Calculations on the (011) surface plane of PtS2Y4 (space group Cmcm) with DFT-r2SCAN yield a work function of 2.7 eV.
With r2SCAN+rVV10, we obtain for Bi24OsSe24Te23 (space group Cm) a volume of 32 Å³ per atom.
Calculations on an interstitial sodium atom in ordered Ba0.5Sr0.5O (space group R-3m) with the study of a defect (r2SCAN, against HSE06's band edges) yield a defect's formation energy in mid-gap, under the growth that favours it of 0.77 eV and an interstitial's formation energy in mid-gap, from its element of 0.77 eV.
With DFT-r2SCAN, we obtain for 1T-HfS2 an electronic permittivity of 7.51. Measurements on it find an electronic permittivity of 6.2 (CdI2 type, in the basal plane, 298 K, infrared reflectance).
Calculations on gamma-Ag5Zn8 with DFT-r2SCAN yield a bulk modulus of 103 GPa.
With DFT-HSE06, we obtain for ordered Mg0.5Hg0.5S (space group I-42d) a calculated band gap of 2.3 eV.
Calculations on CdLi2S4Sn (space group Pmn21) with r2SCAN+rVV10 yield an energy of formation of -1.0 eV per atom.
Calculations on AlGa10ZnZr4 (space group P4mm) (pair: Ga Zn) with PET-MAD, in a cluster expansion on structures that the potential relaxed and DFT didn't yield an ordering energy by a learned potential's cluster expansion of -4 meV per atom.
With r2SCAN+rVV10, we obtain for O2TeY2 (space group I4/mmm) a density of 5.91 g/cm³, an energy above competing phases of -128 meV/atom and a cohesive energy of 6.68 eV/atom.
Calculations on MnFeTi2O6 (space group P1) with DFT-r2SCAN yield a shear modulus of 69 GPa and a Young's modulus of 183 GPa.
Calculations on ordered Hf0.75Zr2.25O (space group R32) with DFT-r2SCAN yield a density of 8.30 g/cm³, an energy above competing phases of 4 meV/atom, a cohesive energy of 6.61 eV/atom and a states at Fermi level of 0.35 per eV per atom.
Calculations on orthorhombic ZnSnN2 (space group Pna21) with DD-r2SCANH with spin-orbit coupling yield an excess of the least direct gap over the band gap by DD-r2SCANH of 0.00 eV.
Calculations on the (010) surface plane of LaO4P (space group P21/c) with DFT-r2SCAN yield a surface energy of 0.6 J/m².
With DFT-r2SCAN, we obtain for the (010) surface plane of B2Rb2Se7 (space group C2/c) a surface energy of 0.2 J/m².
Calculations on a neutral Pt vacancy in Pt7Cd (space group Fm-3m) with r2SCAN with the RPA's correction yield an energy of a vacancy of Pt with the RPA's correction of 1.21 eV.
With DFT-r2SCAN, we obtain for the (102) surface of NbF4 (space group I4/mmm) a surface energy of 0.3 J/m².